Simulation summary

Q: What does RPA@r2SCAN give for Sc₂AuSi₃ (P6̄m2, #187) (remark: doubtful: it includes the strain energy of another functional's geometry)?
A: The E_form is -0.48 eV atom⁻¹.